First-principles data

1. ordered Mg$_{0.5}$Zn$_{0.5}$S$_{0.5}$Se$_{0.5}$ (space group I2$_{1}$2$_{1}$2$_{1}$, No. 24): PET-OMat-S+D3(BJ) (machine-learned potential) Zn$_{2}$SSe–Mg$_{2}$SSe mixing energy (P-4m2 endmembers as reference) 9.943 meV per atom